Calculated properties

| crystal | space group | system | functional | remark | result |
|---|---|---|---|---|---|
| monoclinic HfO2 | P21/c, No. 14 | substitutional lanthanum impurity at the hafnium site paired with a substitutional tungsten impurity at the hafnium site, charge state +1 | r2SCAN | - | Bader charge on a single O atom at 4.0 Å from the defect centre -1.34 e; Bader charge on a single Hf atom at 4.5 Å from the defect centre 2.65 e; Bader charge on a single Hf atom at 4.7 Å from the defect centre 2.64 e |
| bare AlN (10-10) substrate | - | F atom (in C5H2F5O2; bonded to C, and to Al of the surface) of reacted hexafluoroacetylacetone (enol) (split into C5H2F5O2 (on Al and N) and F (on Al)), adsorbate coverage of 1.08 per nm² | r2SCAN+rVV10 | other products may be lower | bonded F–C distance 1.48 Å; F(adsorbate)-Al(surface) bond distance 2.06 Å; z − z(top heavy atom of the adsorbate-free surface) 1.7 Å |
| beta-Ga2O3 | - | substitutional carbon impurity at the oxygen site paired with a missing oxygen atom, 4-fold Ga-coordinated O site (mean distance 2.01 Å) and 3-fold Ga-coordinated O site (mean distance 1.87 Å), total magnetic moment 1 μB for q = -1 and 0 μB for q = -2, metastable configuration for q = -1 | HISS | one charge is never the lowest (negative U); the host also self-traps holes; such barriers missed their lab check, and real ones can be far lower | Marcus hole-capture barrier, q = -2 1.15 eV |
| La-doped polar orthorhombic ZrO2 (Pca2₁) with La on 6.25% of cation sites and charge-compensating vacancies on 1.56% of O sites | - | (111) film with εxx = εyy = 0% in the film plane, one Zr30La2O63 SQS supercell, homogeneous reversal, former spacer layers carrying the polarization afterwards and former polar layers acting as spacers | r2SCAN | not checked against measurements | activation barrier for ferroelectric switching 34.2 meV per formula unit; energy difference between the reversed and initial states at fixed dopant positions 24.9 meV per formula unit; spontaneous polarisation along c, taken as half the switched charge 42.7 μC/cm² |
| α-quartz SiO2 | P3221 | Zr on Si's site next to Zr on Si's site, net spin 0 μB at charge 0 and 1 μB at charge -1, in a metastable form at charge -1 | HSE06 | the same atoms are lower as another defect; the pair isn't bound at some charges; one vibration describes it poorly; from an extrapolated curve; such values missed their lab check | Huang–Rhys factor for lattice relaxation after the charge-state change 0 → -1, evaluated in charge state -1 45 |
| bare Si(111) reconstructed 2×2 with adatoms and rest atoms | - | surface Si atom (bonded to 3 Si, and to C of the adsorbate; 1.1 Å below the adsorbate-free surface's top heavy atom; one of 2 alike) beside reacted InMe3 (split into CH3In (on Si) and 2 × CH3 (on Si)), adsorbate coverage of 0.65 per nm² | r2SCAN+rVV10 | the real surface's full reconstruction is left out; other products may be lower | shortest Si–Si bond length 2.37 Å; largest bonded Si–Si distance 2.40 Å; surface–adsorbate Si–C bond length 1.89 Å |
| otherwise clean (10-10)-oriented GaN surface | - | reaction In(CH3)2* + H* → InCH3* + CH4(g) (elimination from an adsorbed fragment; the group's CH3 leaves with the other site's H) at two bonded surface atoms (Ga-H and N-In(CH3)2), 1.32 nm² supercell | r2SCAN+rVV10 | the surface rearranged as it relaxed | Bader charge on the reacting Ga atom in the transition state 0.85 e; Bader charge on the reacting H atom in the transition state 0.05 e; Bader charge on the reacting In atom in the transition state 1.45 e; Bader charge on the reacting C atom in the transition state -0.35 e |
| hexagonal La2O3 | P-3m1 | Cu on La's site, charge +2, spin 1, about C1 symmetry, nucleus: La with 7 O at 2.33 to 2.77 Å, 2.75 Å from the atom with the most spin | HSE06 | a lower, rearranged state exists; the isotropic part lacks core polarization | isotropic hyperfine constant a_iso of ¹³⁹La -11.2 MHz; anisotropic ¹³⁹La hyperfine coupling constant b (A∥ = a + 2b) 0.86 MHz |
| Ni3Al | Pm-3m | Br migration by the interstitial mechanism, on the way Br takes a site of Ni and pushes that atom out, at the highest saddle for diffusion in three dimensions, Br next to 5 Ni and 2 Al, host Ni displaced off the lattice sites | r2SCAN | run without spin, though r2SCAN would give the crystal moments | lower vibrational energy ħω of Br perpendicular to the migration path (host atoms fixed) 28 meV; energy ħω of the higher of the two Br modes transverse to the diffusion path (frozen lattice) 35 meV |
| Ga vacancy near the GaN(0001)/HfO2 interface | - | 1.6 Å deep in GaN from interface 2, the N-polar (000-1) face of GaN in contact with HfO2, 4-fold N coordinated | HSE06 | one site in one model; includes a wider rearrangement of the stack; not converged with the cell's size; this method missed its lab check; includes rebonding | ΔQ (-1/-3) 34.5 amu^½ Å |
| N2 on Mo(110) at an initial Cp coverage of 2.3 nm⁻² | - | supercell area of 1.75 nm² | rev-vdW-DF2 | - | total net Bader charge summed over the adsorbate atoms -1.50 e; work function change upon adsorption, ΔΦ 0.14 eV; largest harmonic frequency of the adsorbed species 1055 cm⁻¹ |
| one chlorine atom introduced into the amorphous Ta50N32O18 structure | - | mean of the supercells, without zero-point correction | r2SCAN | not checked against measurements; a cell of the glass isn't fully settled; a most stable site has a host atom moved to another place, and a lower one may have been missed; a learned potential made the glass | incorporation energy per atom at the most stable site (Cl2 gas reference) -1.83 eV |
| Al2Cu | I4/mcm, No. 140 | vacancy-assisted lanthanum migration, substituting for Al, as a complex with a vacant Al site | r2SCAN | not checked against measurements | impurity–vacancy binding energy (positive if attractive) 1.71 eV |
| HfB2 | P6/mmm, No. 191 | migration of the carbon interstitial, top of the in-plane migration barrier, (001) plane, 2-fold B-coordinated C, host B off-lattice | r2SCAN | - | lower vibrational energy ħω of C perpendicular to the migration path (host atoms fixed) 53 meV; energy ħω of the higher of the two C modes transverse to the diffusion path (frozen lattice) 143 meV |
| outward O diffusion at NiSi(010) (Ni/Si termination) | - | with b < a < c, 5.2 O/nm² adsorbed layer (3 per cell), its most weakly bound atom going from the lowest-energy site at depths up to 2.15 Å to the lowest-energy site on the surface, the rest of the layer staying on the surface | BEEF-vdW on rescaled rev-vdW-DF2 geometries | not checked against measurements; a whole plane shifted sideways, so it may depend on the slab's size; metastable, as a structure with a displaced host atom lies lower; a lower route may have been missed | overall barrier height excluding zero-point energy 0.32 eV |
| N$_2$H$_4$* dissociation to 2 NH$_2$* on Rh(211) pre-covered with 5.6 Cl atoms/nm² | - | 1.07 nm² cell | RPBE//rev-vdW-DF2 | any barrier to entering the layer is left out | transition-state energy relative to the gas-phase reactant -0.11 eV |
| a free-standing (111) film of 6 cation layers cut from monoclinic (P21/c) Hf0.5Zr0.5O2 | - | Hf and Zr in alternate planes, bare, doped with 2 N for O and 1 O vacancy per 49 Å² cell, dopants in the middle layers | r2SCAN+rVV10 | not checked against measurements | mean doping-induced bond-vector change in cation layer 1 from the surface, averaged over both faces 0.03 Å; mean doping-induced bond-vector change in cation layer 2 from the surface, averaged over both faces 0.07 Å; mean doping-induced bond-vector change in cation layer 3 from the surface, averaged over both faces 0.27 Å |
| hydroxylated m-ZrO2(001) with 7.5 bridging OH per nm² | - | reaction O-Ta(NMe2)4* + H2O → O-Ta(NMe2)3(OH)* + HNMe2 (co-reactant's ligand exchange; following O-H* + Ta(NMe2)5 → O-Ta(NMe2)4* + HNMe2; the grafted Ta is bonded to two O of the surface), cell area 1.07 nm² | RPBE//r2SCAN+rVV10 | r2SCAN+rVV10 missed its lab check on barriers; a higher saddle may lie on the way; the barrier may be largely the molecule's release from another site; the saddle covers only a later part of the step | transition-state energy above the adsorbed reactants 0.57 eV; transition-state energy relative to the separated reactants 0.57 eV |
| initially bare amorphous Al2O3, after replacing 5.4 O per nm² by 2 Br each | - | 1.11 nm² cell | r2SCAN+rVV10 | a rebuilt layer, which a real surface needn't reach; from a provisional projection; one patch of a glass that a learned potential made; the slab may be too thin | average Br–Al ICOHP of added Br bonded to 1 Al -6.86 eV; ICOBI-derived mean bond order of Br–Al bonds formed by added Br having 1 Al in the first coordination shell 0.95 |
| Ta2N | P-3m1, No. 164 | freestanding 1.47-nm-thick (0001)-oriented thin film, 9 atomic planes, Ta termination top and bottom, bulk-truncated d12(Ta–N) = 1.26 Å, 300 K, I ∥ [11-20] | RPBE on rescaled r2SCAN geometries | not checked against measurements | conductance per unit width in the ballistic limit 9.09 G₀/nm; ballistic conductance per unit area 0.475 ×10¹⁵ S/m²; bulk-normalized ballistic conductance per area 0.699; conductivity relative to bulk at the same constant relaxation time 0.522 |
| amorphous HfAl2O5 network | - | reaction Hf-O + NH3 → Hf-NH2 + H-O of one molecule with one Hf-O bond, representative Hf–O bond of 2.07 Å, attacked Hf 7-coordinated by O, leaving O bonded to 1 Al and 2 Hf at 109° and 114° to the bond, product state | r2SCAN+rVV10 | a learned potential made the glass; other bonds change too; the molecule splits at another bond first; the attacked bond doesn't fully break | q_Bader(attacked Hf) 2.59 e; net atomic charge of the leaving O from Bader analysis -1.45 e; AIM charge on the nitrogen atom from the reactant molecule -1.50 e; Bader effective charge of the H atom that undergoes transfer 0.66 e |
| fluorinated ZnO(10-10) (wurtzite) with F at 11.9 per nm² | - | surface Zn atom (bonded to 2 O and 2 F, and to Cl of the adsorbate; 2.6 Å below the adsorbate-free surface's top heavy atom) beside intact adsorbed MoO2Cl2, adsorbate coverage of 0.75 per nm² | r2SCAN ΔSCF on r2SCAN+rVV10 geometries | its lab check passed, but had no case like this; the surface is metastable, as it has a lower form; partly dissociated, with a bond stretched by over 18%; at best metastable, as a reacted form is lower; a bond of the surface opens | ΔBE(Zn 2p3/2) vs. the substrate peak 0.59 eV; initial-state contribution to the substrate-referenced zinc 2p3/2 binding-energy shift 0.19 eV; final-state (screening) contribution to the Zn 2p3/2 binding energy shift from the substrate line 0.40 eV |
| missing Si atom close to the Si3N4/Si(111) heterointerface | - | 0.7 Å into the Si from interface 1, at a site bonded to 1 N + 3 Si, Fermi level at the VBM of Si, against Si | HISS | one site in one model; the defect moves or rebonds away from this site; includes a wider rearrangement of the stack; not checked against measurements | defect formation energy in charge state +2 3.06 eV; defect formation energy in charge state +1 3.62 eV |
| amorphous GeSe2 network | - | one Xe atom, most stable site in a single supercell, center 3.31 Å from the nearest unperturbed host atom, shortest guest–host distance d(Xe–Se) = 3.61 Å | r2SCAN+rVV10 | not checked against measurements; a learned potential made the glass | E(host + dissolved gas) − E(host) − E(free gas) -0.09 eV; ZPE correction to E_sol 0.01 eV |
| cuprite Cu2O | - | interstitial hydrogen, spin magnetic moments of 1 and 0 μB in charge states 0 and -1, respectively, metastable in charge state -1 | HSE06 | such barriers missed their lab check, and real ones can be far lower | classical thermal barrier for electron capture from the 1D configuration-coordinate model, starting charge state 0 0.07 eV; Marcus electron-capture barrier, q = 0 0.04 eV |
| reaction Ir(MeCp)(chd)* → Ir(chd)* + (MeCp)* on Ir(211) precovered with 7.7 O per nm² | - | 1.82 nm² cell, chd: 1,3-cyclohexadiene | harmonic transition-state theory on RPBE//rev-vdW-DF2 | an adsorbate's ring lies on the surface, and has nearly left its metal; an adsorbed state may be short-lived; may be too fast, as any rise to the separated fragments isn't counted; the reactant is unbound in this method, so this means little | log10(kf/s⁻¹) at 200 °C 12.1; log10(kf/s⁻¹) at 300 °C 12.1; log10(kf/s⁻¹) at 400 °C 12.2 |
| C | Fd-3m, No. 227 | aluminum on a lattice site paired with nitrogen on a lattice site, charge -1, spin 1/2, about Cs symmetry, nucleus: N with 2 C at 1.41 Å and 1 Al at 1.71 Å, part of the defect, 1.99 Å from the atom with the most spin | r2SCAN on HSE06 geometries | - | ¹⁴N nuclear quadrupole coupling constant 4.61 MHz; ∫(ρ↑ − ρ↓) dV over the atom's Voronoi cell 0.198 electrons |
| amorphous Ga-Zn oxide (Ga:Zn = 2:1) | - | O atom (neighbours Ga at 1.89 Å (which has 4 O), Ga at 1.91 Å (5 O), Ga at 1.98 Å (5 O), Zn at 2.12 Å (4 O); 3.74 Å from the defect) at an O vacancy (charge +2; the missing O was bonded to 2 Ga and 1 Zn; nearest metals Zn at 2.2 Å, Ga at 2.9 Å, Ga at 3.4 Å, Ga at 3.4 Å and Zn at 3.4 Å), 1 eV broadening, energy scale calibrated to ZnO's measured peak | r2SCAN with half a core hole | not checked against measurements; a learned potential made the glass; includes a lasting rearrangement of the glass | maximum cross-section σ_max of the 1st of 2 O K-edge absorption peaks 1.39 Mb; absolute height of the 2nd of 2 peaks in the oxygen K-edge absorption spectrum 0.85 Mb |
| amorphous indium-gallium oxide (2:1 In:Ga) | - | Ga atom (bonded to 4 O; 3.04 Å from the defect) at interstitial H (charge -1; as H on metal; nearest metals In at 1.8 Å, Ga at 2.5 Å, Ga at 2.8 Å, Ga at 2.9 Å and Ga at 3.0 Å) | r2SCAN | not checked against measurements; a learned potential made the glass; usually not the lowest form at this charge; includes a lasting rearrangement of the glass; without the cell's charged background, about 0.2 eV higher per unit of positive charge; with the core hole its sign may differ | Ga 1s BE shift (initial state only) vs. mean Ga BE of the defect-free film 0.55 eV; initial-state Ga 1s core-level shift (CLS) from the same atom's binding energy in the pristine structure 0.16 eV |
| the reaction Al(CH3CH(CH2)CH3)3Br* → Al(CH3CH(CH2)CH3)2Br* + CH3CH(CH2)CH3* on Al-terminated D023-ZrAl3(110) | - | - | optB88-vdW//rev-vdW-DF2 | the same calculation in rev-vdW-DF2 missed its lab check; only an estimate, as no saddle converged | activation energy (Ea) relative to the adsorbed reactant state 0.30 eV |
| the reaction CH3OH* → CH3O* + H* on Ru(0001) precovered with 1.3 cod per nm² | - | 1.59 nm² cell, cod: 1,5-cyclooctadiene | r2SCAN+rVV10//rev-vdW-DF2 | the same calculation in rev-vdW-DF2 missed its lab check on clean surfaces' barriers | activation energy (Ea) relative to the adsorbed reactant state 0.62 eV; reverse activation barrier from the separately adsorbed products 1.41 eV |
| S substituting for Si at the (101) twin boundary in C54 TiSi2 | - | 1.24 solute atoms per nm², with a the shortest axis and c the longest | r2SCAN | not checked against measurements; the solute's site lies off the boundary plane | minimum E_seg with respect to an equivalent bulk TiSi2 site (negative if bound) 0.17 eV |